DFT results

We ran PBEsol+SOC on NbCoNiAl (P4/nmm, tetragonal) (remark: doubtful) and found that its largest atomic spin magnetic moment is 0.904 Bohr magnetons.